Computed values

Compound & Theory & Remark & Chemisorbed-state energy referenced to the gas phase [eV] \\
\hline
one N$_2$ molecule on free-standing trigonal-prismatic (1H) monolayer MoS$_2$ with a vacancy cluster of one Mo and all six surrounding S & RPBE-D3(0) on r²SCAN+rVV10 geometries & r2SCAN+rVV10 missed its lab check on the few such cases measured; the empty opening is metastable; one such state, which may not be the lowest & -1.71 \\